Calculated properties

Calculations on the (11-1) surface of Hf4ON (P21/c) with r2SCAN meta-GGA yield an electron work function of 3.52 eV.

Calculations on a (11-20) slab of rhombohedral Li3Cd2In3 (#160) with r2SCAN+rVV10 yield an electron work function of 4.07 eV.

Calculations on a (150) slab of orthorhombic HfTi2C (#65) with r2SCAN meta-GGA yield an electron work function of 3.85 eV.

Calculations on the (11-1) surface of Sc2WC2 (C2/c) with r2SCAN meta-GGA yield an electron work function of 3.65 eV.

Calculations on a (100) slab of tetragonal Sc3AgO (#140) with r2SCAN+rVV10 yield an electron work function of 2.82 eV.

Calculations on a (111) slab of orthorhombic La2NiN (#63) (spin-unpolarized) with r2SCAN meta-GGA yield an electron work function of 2.38 eV.

With r2SCAN meta-GGA, we obtain for a (100) slab of cubic BaInO3 (#221) an electron work function of 4.08 eV.

Calculations on a (110) slab of tetragonal Ta8Os (#139) with r2SCAN+rVV10 yield an electron work function of 4.98 eV.

Calculations on the (30-31) surface of YCo3Ni2 (P6/mmm) with r2SCAN meta-GGA yield an electron work function of 3.90 eV.

With r2SCAN meta-GGA, we obtain for a (111) slab of cubic PaPt2Al (#225) an electron work function of 4.18 eV.

Calculations on a (110) slab of orthorhombic Y2Co3Al9 (#63) (spin-unpolarized) with r2SCAN meta-GGA yield an electron work function of 4.32 eV.

With r2SCAN meta-GGA, we obtain for the (001) surface of Y6In3O2 (I4/mmm) an electron work function of 3.16 eV.

With r2SCAN meta-GGA, we obtain for a (011) slab of orthorhombic V5InC2 (#71) an electron work function of 3.92 eV.

With r2SCAN meta-GGA, we obtain for a (210) slab of orthorhombic WCoB (#62) (spin-unpolarized) an electron work function of 5.01 eV.

With r2SCAN meta-GGA, we obtain for a (110) slab of cubic Ca2Au6Si (#225) an electron work function of 4.18 eV.

Calculations on the (150) surface of SrRhGe2 (Cmcm) with r2SCAN meta-GGA yield an electron work function of 3.48 eV.

With r2SCAN meta-GGA, we obtain for a (114) slab of orthorhombic Li4MgHg3 (#71) an electron work function of 3.68 eV.

With r2SCAN meta-GGA, we obtain for a (11-1) slab of monoclinic La5Pt2 (#15) an electron work function of 2.79 eV.

Calculations on the (013) surface of NbPd2 (Immm) with r2SCAN meta-GGA yield an electron work function of 4.55 eV.

Calculations on a (10-13) slab of trigonal La3Bi2Se (#164) with DFT (PBEsol) yield an electron work function of 3.22 eV.

With r2SCAN meta-GGA, we obtain for a (100) slab of orthorhombic Cu3In (#59) an electron work function of 4.64 eV.

Calculations on a (101) slab of tetragonal Zr6Pb2O (#128) with r2SCAN meta-GGA yield an electron work function of 3.95 eV.

Calculations on a (131) slab of orthorhombic V5Cr (#65) with r2SCAN+rVV10 yield an electron work function of 4.83 eV.

With r2SCAN meta-GGA, we obtain for a (212) slab of orthorhombic CaNiIn3 (#62) (spin-unpolarized) an electron work function of 3.79 eV.